Computed values

## organosilicate glass (SiCOH) with one methyl group to each Si (modelled as Si22C22O33H66), reaction Si-CH3 + HCl → Si-Cl + CH4 of one molecule with one Si-CH3 bond, at one 1.84 Å bond picked as typical, with the attacked Si bonded to 3 O and 1 C, and the leaving C to 3 H and 1 Si at angles of 111°, 111° and 111° to the bond, in the product
r2SCAN+rVV10 results
remark: the glass is a bond-switching model
interatomic distance from the attacked Si center to the Cl of the reacting molecule: 2.05 Å